DFT results

The reaction Ru(tmm)(CO)3 → C7H5O3Ru* + H* (by C-H scission; Ru(tmm)(CO)3 = tricarbonyl(trimethylenemethane)ruthenium) at a full inhibitor layer of pyridine (bound by pyridine → C5H4N* + ½ H2; 4.7 per nm²), less one molecule per cell, on clean W(110) surface (1.48 nm² surface unit cell) was studied in rev-vdW-DF2//r²SCAN+rVV10 (remark: not checked against measurements; the inhibitors move aside, over an unknown barrier; the top may be a constrained point on the way into the layer), where its apparent activation energy relative to the separated reactants equals 0.16 eV, its barrier height measured from the adsorbed state equals 0.84 eV and its shift of the transition-state energy by the inhibitor, inhibited less uninhibited surface, each at its best site equals 5.16 eV.
Within optB88-vdW//r²SCAN+rVV10, the reaction HfCp(NMe2)3 → C11H22HfN3* + H* (by C-H scission; HfCp(NMe2)3 = (cyclopentadienyl)tris(dimethylamido)hafnium) at a full inhibitor layer of benzenethiol (bound by PhSH → C6H5S* + ½ H2; 1.9 per nm²), less one molecule per cell, on bare Ru(0001) (1.57 nm² cell) (remark: not checked against measurements; an unconfirmed saddle; the inhibitors move aside, over an unknown barrier) is found to have an apparent activation energy relative to the separated reactants of -0.99 eV, a barrier height measured from the adsorbed state of 0.55 eV and a shift of the transition-state energy by the inhibitor, inhibited less uninhibited surface, each at its best site of 1.19 eV.
The reaction O-[C3H9Si]* + GaCl3 → O-GaCl2* + [C3H9Si]Cl at a full inhibitor layer of (dimethylamino)trimethylsilane (bound by SiMe3(NMe2) + H* → SiC3H9* + C2H7N; 2.5 per nm²) on amorphous HfO$_{2}$ surface with an OH density of 6.7 nm⁻² (1.19 nm² surface unit cell) was studied in optB88-vdW//r²SCAN+rVV10 (remark: not checked against measurements; one patch of a glass that a learned potential made), where its apparent activation energy relative to the separated reactants equals 0.05 eV, its barrier height measured from the adsorbed state equals 1.87 eV, its reaction energy before product desorption, relative to the separated reactants equals -1.35 eV and its reaction energy from the separated reactants to the separated products equals -0.88 eV.
Within HSE06-D3(BJ)//r²SCAN+rVV10, the reaction O-H* + RuCpEt(CO)2 → O-RuEt(CO)2* + CpH (RuCpEt(CO)2 = dicarbonyl(cyclopentadienyl)(ethyl)ruthenium) at a full inhibitor layer of bis(dimethylamino)dimethylsilane (bound by SiMe2(NMe2)2 + H* → SiC4H12N* + C2H7N; 2.1 per nm²) on amorphous SiO2 with 4.1 OH per nm² (1.45 nm² cell) (remark: not checked against measurements; an unconfirmed saddle; one patch of a glass that a learned potential made; the slab has a lower form) is found to have an apparent activation energy relative to the separated reactants of 1.88 eV, a barrier height measured from the adsorbed state of 2.68 eV and a shift of the transition-state energy by the inhibitor, inhibited less uninhibited surface, each at its best site of 1.40 eV.
Within rev-vdW-DF2//r²SCAN+rVV10, the reaction HfCp(OMe)3 → Hf(C5H5)(OMe)2* + OMe* (HfCp(OMe)3 = (cyclopentadienyl)trimethoxohafnium) at a full inhibitor layer of acetylacetone (enol) (bound by Hacac → C5H7O2* + ½ H2; 2.7 per nm²), less one molecule per cell, on bare Cu(111) (1.48 nm² cell) (remark: not checked against measurements; a lower path may exist; the inhibitors move aside, over an unknown barrier) is found to have an apparent activation energy relative to the separated reactants of 0.24 eV, a barrier height measured from the adsorbed state of 0.69 eV and a shift of the transition-state energy by the inhibitor, inhibited less uninhibited surface, each at its best site of 0.41 eV.
Within optB88-vdW//r²SCAN+rVV10, the reaction [C6H13BO2]* + Ru(tmm)(CO)3 → [C6H13BO2]Ru(tmm)(CO)2* + CO (Ru(tmm)(CO)3 = tricarbonyl(trimethylenemethane)ruthenium) at a full inhibitor layer of pinacolborane (bound by HBpin → HBpin*; 2.2 per nm²), less one molecule per cell, on clean (100)-oriented TiN surface (1.78 nm² surface unit cell) (remark: not checked against measurements; from a constrained structure, not a true saddle; its electronic state is in doubt) is found to have an apparent activation energy relative to the separated reactants of 1.44 eV and a barrier height measured from the adsorbed state of 2.72 eV.